LaTiO3 [No. 156], on the lattice of LaLuO3 by PBE → mean distance to the closest neighbouring atom 2.159 Å, average distance from the Ti site to its 4 nearest neighbors 2.103 Å
SnSeTe [No. 156], on the lattice of PtSeTe by PBE+D3(BJ) → mean distance to the closest neighbouring atom 2.733 Å, average distance from the Sn site to its 6 nearest neighbors 2.752 Å
HfTiGe2O8 [No. 6], +2.4% uniaxial strain along [010], other dimensions held by PBEsol → mean distance to the closest neighbouring atom 1.822 Å, min. O–1NN distance 1.751 Å, longest center-to-vertex distance in the O coordination polyhedron 2.412 Å
MnP-type RhGe, +1.2% shear strain between [001] and [010] by PBE → mean distance to the closest neighbouring atom 2.493 Å, min. Ge–1NN distance 2.493 Å, longest center-to-vertex distance in the Ge coordination polyhedron 2.914 Å
CrMoO6 [No. 123], on the lattice of WMoO6 by PBE → mean distance to the closest neighbouring atom 1.883 Å, average distance from the Cr site to its 6 nearest neighbors 1.882 Å
ScGa3C3 [No. 194], on the lattice of ScAl3C3 by PBE → mean distance to the closest neighbouring atom 2.077 Å, average Ga-site bond length (first coordination sphere) 2.041 Å
Ni3SeO6 [No. 146], +1% biaxial strain in the (10-10) plane, other dimensions held by PBEsol (remark: not the ground state) → mean distance to the closest neighbouring atom 1.920 Å, min. Se–1NN distance 1.850 Å, longest center-to-vertex distance in the Se coordination polyhedron 1.949 Å
TiW [No. 65], +2% biaxial strain in the (001) plane, other dimensions held by PBEsol → mean distance to the closest neighbouring atom 2.724 Å, min. Ti–1NN distance 2.724 Å, longest center-to-vertex distance in the Ti coordination polyhedron 2.807 Å
Sb2SSeI2 [No. 31], +5.4% shear strain between [100] and [001] by PBE+D3(BJ) → mean distance to the closest neighbouring atom 2.754 Å, min. I–1NN distance 3.102 Å, longest center-to-vertex distance in the I coordination polyhedron 3.184 Å
TiNbW2Co8 [No. 156], +2.25% biaxial strain in the (11-20) plane, other dimensions held by PBEsol → mean distance to the closest neighbouring atom 2.450 Å, min. Ti–1NN distance 2.716 Å, longest center-to-vertex distance in the Ti coordination polyhedron 2.933 Å
Cd5Hg3S7Se [No. 160], +4.5% uniaxial strain along [0001], other dimensions held by PBE → mean distance to the closest neighbouring atom 2.624 Å, min. S–1NN distance 2.610 Å, longest center-to-vertex distance in the S coordination polyhedron 2.661 Å
SnGeTe2, sheet by rev-vdW-DF2 → mean distance to the closest neighbouring atom 2.831 Å, out-of-plane distance between the outermost atoms 9.050 Å, lattice parameter a 4.364 Å, unit-cell parameter b 4.601 Å, average distance from the Te site to its 3 nearest neighbors 2.913 Å
Pb2FeNbO6 [No. 123], on the lattice of Ba2FeNbO6 by PBEsol → mean distance to the closest neighbouring atom 2.134 Å, average distance from the Pb site to its 12 nearest neighbors 2.867 Å
AgBr [No. 225], on the lattice of AgCl by r2SCAN → mean distance to the closest neighbouring atom 2.771 Å, average distance from the Br site to its 6 nearest neighbors 2.771 Å
dhcp Pd [No. 194], +3% biaxial strain in the (0001) plane, other dimensions held by PBE → mean distance to the closest neighbouring atom 2.826 Å, min. Pd–1NN distance 2.826 Å, longest center-to-vertex distance in the Pd coordination polyhedron 2.862 Å
Ba2Fe4S3Se3 [No. 38], +1.5% shear strain between [010] and [001] by PBEsol (remark: doubtful) → mean distance to the closest neighbouring atom 2.361 Å, min. S–1NN distance 2.144 Å, longest center-to-vertex distance in the S coordination polyhedron 2.153 Å
Hg3Bi2 [P-3m1], on the lattice of Au3Bi2 by PBE → mean distance to the closest neighbouring atom 2.929 Å
SnO2 [No. 136], on the lattice of WO2 by r2SCAN → mean distance to the closest neighbouring atom 1.972 Å, average distance from the Sn site to its 6 nearest neighbors 2.007 Å
InAl5N6 [No. 156], +5.4% shear strain between [1-100] and [11-20] by PBEsol → mean distance to the closest neighbouring atom 1.906 Å, min. Al–1NN distance 1.876 Å, longest center-to-vertex distance in the Al coordination polyhedron 1.936 Å
AuAlSe2, two-dimensional crystal, +1.5% biaxial strain in its plane by PBE → mean distance to the closest neighbouring atom 2.454 Å, out-of-plane distance between the outermost atoms 3.204 Å, min. Au–1NN distance 2.567 Å, longest center-to-vertex distance in the Au coordination polyhedron 2.679 Å
NiAl2 [No. 71], -2.4% biaxial strain in the (001) plane, other dimensions held by PBE → mean distance to the closest neighbouring atom 2.524 Å, min. Ni–1NN distance 2.533 Å, longest center-to-vertex distance in the Ni coordination polyhedron 2.739 Å
InAlHf2O6 [No. 123], on the lattice of LiAlHf2O6 by r2SCAN → mean distance to the closest neighbouring atom 2.136 Å, average distance from the In site to its 20 nearest neighbors 3.236 Å
Sc2Hf5ZrN2 [No. 38], -2.25% biaxial strain in the (100) plane, other dimensions held by PBEsol → mean distance to the closest neighbouring atom 2.329 Å, min. Hf–1NN distance 2.140 Å, longest center-to-vertex distance in the Hf coordination polyhedron 2.354 Å
MgAl2S4 [No. 62], +2.25% biaxial strain in the (010) plane, other dimensions held by PBEsol → mean distance to the closest neighbouring atom 2.341 Å, min. S–1NN distance 2.255 Å, longest center-to-vertex distance in the S coordination polyhedron 2.661 Å